1. BiAsS<sub>4</sub> (P2<sub>1</sub>, monoclinic), (001) face: r2SCAN+rVV10 surface energy 0.12 J/m^2
2. CaHf<sub>8</sub>Zr<sub>12</sub>Nb<sub>6</sub>N<sub>27</sub> (Fm-3m, cubic): PBEsol K<sub>0</sub> 281 GPa
3. NaSn<sub>6</sub>Ge<sub>24</sub>MoTe<sub>32</sub> (Cm, monoclinic): r2SCAN+rVV10 volume per atom 28.2 Å³/atom
4. Cu5Sc3In2O10 (C2221): DD-r2SCANH with spin-orbit coupling minimum direct energy gap less the fundamental gap with the dielectric-dependent hybrid DD-r²SCANH 0.06 eV
5. Cu<sub>16</sub>Al<sub>16</sub>SnTe<sub>15</sub>S<sub>16</sub> (P1, triclinic): B3LYP computed band gap 1.31 eV
6. LaMg<sub>2</sub>Ru (Cmcm, orthorhombic), (010) face: r2SCAN vacuum work function 2.61 eV
7. FeNi<sub>2</sub> (P2/m, monoclinic): r2SCAN shear elastic modulus 94 GPa, tensile modulus 246 GPa
8. Ba<sub>8</sub>ScHf<sub>3</sub>Ta<sub>4</sub>O<sub>24</sub> (Pm-3m, cubic), Vac<sub>O</sub><sup>0</sup>, O-rich: r2SCAN formation energy 7.07 eV